Calculated properties

1. ZB GaAs, iridium incorporated on the gallium sublattice, charge state +2: DFT-r2SCAN (remark: such values missed their lab check, which had only other elements; one k-point can split like atoms by about 0.3 eV) initial-state Ga 2p core-level binding-energy shift relative to the perfect crystal, averaged over 11 atoms 4.0 Å from the defect center 0.43 eV